Computed values

Crystal; Space group; System; Theory; Remark; Result
Cu₂O(111) (clean surface); -; "S atom (in CH3O3S; bonded to 3 O and C; accepting an H bond from O) of reacted MeSO3H (split into CH3O3S (on Cu) and H (on O)), adsorbed at an areal density of 0.81/nm²"; HSE06 ΔSCF on r2SCAN+rVV10 geometries; "its lab check passed, but had no case like this; another termination may be more stable; the surface is metastable, as it has a lower form; includes a rearrangement of the slab; other products may be lower; less sure, as electrons probably drifted into a level that the hole pulls down"; S 2p3/2 binding energy (referenced to the vacuum level of the adsorbate-free surface, calibrated to one measured line) 173.41 eV
cubic boron phosphide; -; point defect Clᵢ, N_defect = 1e20 cm^-3, charge state +1, free-carrier scattering omitted; HSE06 (partly with r2SCAN force constants) + T-matrix and Boltzmann transport; "the same calculation in r2SCAN missed its lab check on dopants that give free carriers; from a small supercell, whose images affect the defect strongly"; "reduction in lattice thermal conductivity at 300 K 61 %; additional thermal resistivity at 300 K 2.9 m K/kW"
monoclinic gallium oxide; -; (Zr_{Ga} + Oᵢ) complex, charge +1, on the Ga site with 6 O at 1.94 to 2.07 Å and the O site with 3 Ga at 1.84 to 1.94 Å, atom: Zr with 7 O at 2.04 to 2.21 Å, part of the defect; PBEsol ΔSCF on r2SCAN geometries; such values missed their lab check, which had only other elements; Zr 3d XPS chemical shift vs. Zr on the Ga site (q = +1) -0.10 eV
Q³ α-cristobalite SiO₂(101) surface (4.9 SiOH nm⁻²); -; band of the O-H stretch of hydrogen-bonded OH bonded to Si (one mode per cell) at the reacting site after the step O-H* + Hf(NEt2)4 → O-Hf(NEt2)3* + HNEt2, in-plane cell area of 1.6 nm²; r2SCAN+rVV10; the product may have lower forms; "mean bond distance of the stretching bonds 1.021 Å; interatomic force constant along the bond axis, from the Cartesian Hessian 25.8 eV/Å²; d(H···N) 1.70 Å"
V_O near the SiO₂/GaN(11̄00) interface; -; z = 1.5 Å into a-SiO₂ (z = 0 at interface 1), bonding neighbors: 2 Si; HISS; "one site in one model; shallow levels aren't counted; the defect moves or rebonds away from this site"; "q(E_F = E_VBM), GaN 2 e; lowest-energy charge state with the Fermi level at the GaN CBM 0.00 e"
otherwise hydrogen-terminated Si(110) surface; -; gain peak (mostly the Si-H stretch of SiH bonded to three Si) in the infrared difference spectrum (after less before, reacting groups only, field normal to the surface, 20 cm-1 line width) of the step SiH3Cl(g) → SiH3* + Cl* (at two bonded surface atoms (bare Si and bare Si)), in-plane cell area of 1.3 nm²; r2SCAN+rVV10; "not checked against measurements; the product may have lower forms"; gain in integrated IR intensity per cell, taken as that of one line of matching height 11 km/mol
ordered Hf₀.₅Zr₀.₅O₂; Pc; (Al_{Hf} + W_{Hf}) complex, polar orthorhombic phase, Hf and Zr in alternate (001) planes, charge -1, spin 1, about C1 symmetry, nucleus: Zr with 7 O at 2.02 to 2.34 Å, 3.41 Å from the atom with the most spin; DD-PBE0 on HSE06 geometries; -; spin density integrated over the atom's Voronoi cell 0.005 electrons
ditungsten carbide; P3̄1m; point defect Sb_{C}, most favorable crystallographically distinct site; optB86b-vdW on r2SCAN geometries; not checked against measurements; Sb impurity formation energy, referenced to bulk Sb and diamond 7.31 eV
pre-reaction complex of the gas-phase protolysis Ta(NH₂)F₄ + NH₃ → Ta(NH₂)₂F₃ + HF; -; multiplicity: singlet; ωB97X-D3(BJ); -; "molar entropy at 298 K and 1 bar referenced to the isolated reactants -134.8 J/(mol K); sum of Hirshfeld charges on the atoms of the first reactant -0.28 e"
non-crystalline In–Ga–Zn oxide with [In]:[Ga]:[Zn] = 3:1:1; -; "In atom (with a share of the trapped electrons; neighbours O at 2.08, 2.14, 2.23 and 2.28 Å; nearest metal In at 2.76 Å; 2.11 Å from the defect) at an O vacancy with one H 3.6 Å away (charge -1; as H on metal; the missing O was bonded to 2 In and 1 Zn; the metals nearest to the vacant site are In at 1.6 Å, In at 2.1 Å, In at 2.2 Å, Zn at 2.6 Å and Zn at 3.1 Å)"; r2SCAN ΔSCF; "not checked against measurements; a learned potential made the glass; it may ionize in a larger cell; metals trap two of the electrons, and in HSE06 such forms are almost never as stable as charge +1; without the cell's charged background, about 0.2 eV higher per unit of positive charge"; In 3d core-level binding energy shift relative to the In average in the defect-free film -0.40 eV
TiN(001)/amorphous HfO₂/TiN(001); -; "N atom (bonded to 4 Ti at 2.05 to 2.12 Å and 1 Hf at 2.17 Å; 2.2 Å from the defect's centre; in the electrode's outer plane) at a Ti vacancy (in the electrode's outer plane) in a stack"; r2SCAN ΔSCF; "atoms' shifts narrowly missed their lab check; one small model of the interface; the stack has a lower, rebuilt form"; "N 1s CEBE (zero at E_F, scale calibrated to one measured line) 396.75 eV; N 1s core-electron binding energy (CEBE) minus its mean inside the electrode without the defect -0.38 eV"
cubic Y2O3; Ia-3; Ge on Y's site next to N on O's site, charge -1, spin 1/2, on the Y site with 6 O at a mean 2.28 Å, about C1 symmetry, nucleus: O with 3 Y at 2.13 to 2.22 Å, 2.98 Å from the atom with the most spin; r2SCAN on HSE06 geometries; this charge is never the stable one; "electric quadrupole interaction constant eQV_zz/h of O-17 -1.63 MHz; spin density integrated over the atom's Voronoi cell 0.062 electrons"
gaseous TiCl3(acac); -; name: (acetylacetonato)trichlorotitanium; G0W0@ωB97X-D3(BJ)//ωB97X-D3(BJ); not checked against measurements; "ionization energy of occupied level 13, counted from the highest, degenerate levels grouped 14.2 eV; ionization energy of occupied level 14, counted from the highest, degenerate levels grouped 14.5 eV; ionization energy of occupied level 15, counted from the highest, degenerate levels grouped 15.2 eV; ionization energy of occupied level 16, counted from the highest, degenerate levels grouped 15.2 eV; ionization energy of occupied level 17, counted from the highest, degenerate levels grouped 15.6 eV; ionization energy of occupied level 18, counted from the highest, degenerate levels grouped 15.8 eV"
InP(110) slab, initially bare, with Br surface coverage of 8.2 atoms per square nanometre; -; reaction 1/2 Br2(g) → Br(surface), surface area of 1.47 nm² per cell; (RPA+rSE)@PBEsol//r2SCAN+rVV10; "r2SCAN+rVV10 missed its lab check on metals; a rebuilt layer, which a real surface needn't reach"; mean energy change of the reaction on going from zero to this coverage -1.51 eV
aniline adsorbed on amorphous Si3N4 with 4.3 F and 4.3 NH per nm²; -; non-dissociative adsorption, θ = 0.86 nm⁻²; r2SCAN+rVV10; "one small patch, and a learned potential made the glass; the surface is metastable, as it has a lower form"; "adsorbate net charge from Bader analysis 0.05 e; E_vac(after adsorption) − E_vac(before adsorption) -0.62 eV"
InF₃(s); R-3c; etch reaction InF3(s) + Hacnac(g) → InF2(acnac)(g) + HF(g) (acnac = 4-iminopent-2-en-2-olate); r2SCAN+rVV10; -; ΔE_overall per atom removed 2.70 eV
zirconium diboride; P6/mmm; In diffusion via vacancies, Zr-site substitutional–vacancy pair, vacancy also on the Zr site; RPBE on r2SCAN geometries; "not checked against measurements; activation energies built on it missed their lab check"; "migration energy in the (001) plane 5.08 eV; upper bound on the 3D migration barrier 8.13 eV; highest transition-state energy among the impurity hops, referenced to the ground-state impurity–vacancy complex 0.85 eV"
non-crystalline InGaZnO₄ formed by cooling at 3 kelvin per picosecond; -; "O atom (bonded to 2 In and 2 Ga; 3.37 Å from the defect) at an O vacancy holding two H (charge 0; as two H on metals; the missing O was bonded to 2 In and 2 Zn; nearest metals In at 2.0 Å, Zn at 2.0 Å, Zn at 2.2 Å, In at 2.7 Å and Ga at 3.3 Å)"; r2SCAN; "not checked against measurements; a learned potential made the glass; with the core hole its sign may differ"; "initial-state O 1s core-level binding energy shift relative to the O average in the defect-free film 0.78 eV; initial-state O 1s core-level binding energy shift relative to the same atom in the defect-free structure 0.05 eV"
amorphous Ga-Zn-O with Ga:Zn = 2:1; -; "Zn atom (bonded to 4 O; 3.72 Å from the defect) at an O vacancy with one H 3.0 Å away (charge -1; as H on metal; the missing O was bonded to 2 Ga and 2 Zn; the metals nearest to the vacant site are Ga at 1.1 Å, Ga at 1.7 Å, Zn at 2.5 Å, Ga at 3.2 Å and Zn at 3.4 Å)"; r2SCAN; "not checked against measurements; a learned potential made the glass; metals trap two of the electrons; includes a lasting rearrangement of the glass; without the cell's charged background, about 0.2 eV higher per unit of positive charge; with the core hole its sign may differ"; "initial-state Zn 1s core-level binding energy shift relative to the Zn average in the defect-free film 0.22 eV; initial-state Zn 1s core-level binding energy shift relative to the same atom in the defect-free structure 0.15 eV"
hexagonal lanthanum oxide; -; point defect C_{La}, spin-polarized, total moment 0 μB at charge state -1 and 1 μB at charge state -2, not the lowest-energy structure but a metastable one at charge state -1; HISS; "it has rearranged away from the named sites; one charge is never the lowest (negative U); the same atoms are lower as another defect; such values missed their lab check"; "E(q = -1, R_eq of q = -2) − E(q = -1, R_eq of q = -1) 1.50 eV; Huang–Rhys factor on the q = -1 potential energy surface, starting from the q = -2 structure 45; effective harmonic phonon energy of the q = -1 potential energy curve in the -1/-2 configuration coordinate diagram 29 meV; effective harmonic phonon energy of the q = -2 potential energy curve in the -1/-2 configuration coordinate diagram 32 meV"
vitreous La₂Si₂O₇; -; reaction La-O + NH3 → La-NH2 + H-O of one molecule with one La-O bond, one 2.16 Å bond screened for low saddle-point and product energies, nearest neighbours 6 O for the attacked La and 3 La for the leaving O, whose remaining bonds lie 127° and 138° from this one; PBE0-D3(BJ) on r2SCAN+rVV10 geometries; a learned potential made the glass; "calculated supercell bandgap at the Γ point prior to insertion of the molecule 6.68 eV; calculated E_g(Γ) of the cell in the reactant complex 6.82 eV"
reaction 2 Pt(s) + SiH4(g) → Pt2Si(s) + 2 H2(g); -; -; optB88-vdW//rev-vdW-DF2; not checked against measurements; "ZPE-uncorrected reaction energy (electronic energies only) -2.11 eV; Gibbs free energy change at 200 °C for gaseous reactants and products each at 1 bar -2.61 eV; Gibbs free energy change at 300 °C for gaseous reactants and products each at 1 bar -2.70 eV; Gibbs free energy change at 400 °C for gaseous reactants and products each at 1 bar -2.80 eV"
2H-molybdenum disulfide; -; (F_{S} + O_{S}) complex, 2H phase, experimental lattice constants, charge state +1, C_3v symmetry; PBEsol; -; "⟨d(O–Mo)⟩ over 3 Mo neighbors of the defect O 2.032 Å; ⟨d(F–Mo)⟩ over 3 Mo neighbors of the defect F 2.213 Å"
non-crystalline In–Ga–Zn oxide with [In]:[Ga]:[Zn] = 3:2:1; -; "O atom (bonded to 2 In and 1 Ga; 3.01 Å from the defect) at an O vacancy with one H 3.5 Å away (charge -1; as H on metal; the missing O was bonded to 1 Ga and 3 Zn; the metals nearest to the vacant site are Zn at 1.5 Å, Ga at 1.7 Å, Zn at 2.0 Å, In at 3.3 Å and Ga at 3.5 Å)"; r2SCAN; "not checked against measurements; a learned potential made the glass; metals trap two of the electrons, and in HSE06 such forms are almost never as stable as charge +1; without the cell's charged background, about 0.2 eV higher per unit of positive charge; with the core hole its sign may differ"; "initial-state O 1s core-level binding energy shift relative to the O average in the defect-free film -0.17 eV; initial-state O 1s core-level binding energy shift relative to the same atom in the defect-free structure -0.21 eV"
Sb-doped Si₃Ge (P-4m2, 0.521% of Si sites substituted, 1.9×10²⁰ cm⁻³); -; chemically ordered alloy, supercell of neutral dopants, mm2 dopant site with 2 Si and 2 Ge nearest neighbors, lattice constants from undoped r2SCAN, SOC not included; TASK on r2SCAN geometries; "not checked against measurements; another form is close in energy, and other methods may prefer it"; "shift of the valence band maximum on doping, referenced to the host atomic cores -0.010 eV; valence-band-edge spectral weight after doping 99 %; percentage contribution of antimony to the valence band maximum (VBM) 0.5 %; ΔE_CBM (doped minus undoped, host cores aligned) -0.032 eV; conduction-band-edge spectral weight after doping 100 %; fraction of the conduction band edge state on antimony 1.1 %"
CdF₂(111) surface; -; reaction Cd* + 2 F* + Sn(acac)2(g) → Cd vacancy + CdF(acac)(g) + SnF(acac)(g) at a top Cd atom (originally bonded to 7 F), surface area of 1.50 nm² per cell; rev-vdW-DF2//r2SCAN+rVV10; r2SCAN+rVV10 missed its lab check on which materials etch; ΔE_overall per atom removed 3.29 eV
Pt occupying a lattice site of Si with additional H near the interface between a film of Si₄O₅N₂ and its Si(001) substrate; -; 3.4 Å from interface 1 on the Si side; HSE06; "one site in one model; not checked against measurements"; binding energy E_b with respect to a free H atom (E_F at the Si CBM, E_b > 0 if bound) 2.53 eV
rock-salt magnesium oxide; -; (Sc_{Mg} + Ti_{Mg}) complex, charge +1, spin 1, about C2v symmetry, nucleus: Sc with 6 O at 2.10 to 2.13 Å, part of the defect, 2.88 Å from the atom with the most spin; PBEsol on HSE06 geometries; transition-metal guests' couplings missed their lab check; "isotropic ⁴⁵Sc hyperfine coupling constant A_iso -13.7 MHz; ⁴⁵Sc dipolar hyperfine coupling constant T (A_∥ = a_iso + 2T) -3.90 MHz"
non-crystalline In–Ga–Zn oxide with [In]:[Ga]:[Zn] = 2:3:1; -; "O atom (bonded to 2 In, 1 Ga and 1 Zn; 3.61 Å from the defect) at an O vacancy with one H 4.2 Å away (charge -1; as H on metal; the missing O was bonded to 2 In and 2 Ga; the metals nearest to the vacant site are In at 1.6 Å, Zn at 1.8 Å, Ga at 1.9 Å, Ga at 3.1 Å and Ga at 3.6 Å)"; r2SCAN; "such values missed their lab check; a learned potential made the glass; it may ionize in a larger cell; metals trap two of the electrons, and in HSE06 such forms are almost never as stable as charge +1"; "¹⁷O quadrupolar coupling constant C_Q -3.31 MHz; electric field gradient asymmetry parameter 0.71"
ZnSe (F-43m) with Br on 6.25% of the Se sites (1.4×10²¹ cm⁻³); -; periodic array of neutral dopants, at the undoped r2SCAN lattice, no spin-orbit coupling; TASK on r2SCAN geometries; the same calculation in HSE06 missed its lab check; calculated doping-induced change in the separation of the host-like conduction and valence band edges -0.035 eV
bixbyite In2O3; Ia-3; Ga on In's site next to N on O's site, charge +2, spin 1/2, on the In site with 6 O at a mean 2.19 Å, about C1 symmetry, nucleus: Ga with 4 O at 1.91 to 2.05 Å and 1 N at 1.92 Å, part of the defect, 1.92 Å from the atom with the most spin; r2SCAN on HSE06 geometries; "the isotropic part lacks core polarization; in a test radical the isotropic part was over 25% off the all-electron value"; "⁶⁹Ga isotropic hyperfine coupling -107 MHz; ⁶⁹Ga anisotropic hyperfine parameter b (A∥ = a + 2b) 3.01 MHz"
bare C54-TiSi2(001); -; Sn atom (bonded to 2 N, and to 2 Si of the surface) of intact adsorbed Sn(NMe2)4, coverage 0.64 per nm²; r2SCAN ΔSCF on r2SCAN+rVV10 geometries; "not checked against measurements; the thin slab distorts; the surface is metastable, as it has a lower form; partly dissociated, with a bond stretched by over 18%; at best metastable, as a reacted form is lower"; "core-level Sn 3d5/2 binding-energy shift (relative to Sn bonded to 4 N in gaseous Sn(NMe2)4, after adding the adsorbate-free surface's work function) -1.92 eV; initial-state part of the Sn 3d5/2 shift (relative to Sn bonded to 4 N in gaseous Sn(NMe2)4, after adding the adsorbate-free surface's work function) 0.52 eV; final-state (screening) part of the Sn 3d5/2 shift (relative to Sn bonded to 4 N in gaseous Sn(NMe2)4, after adding the adsorbate-free surface's work function) -2.44 eV"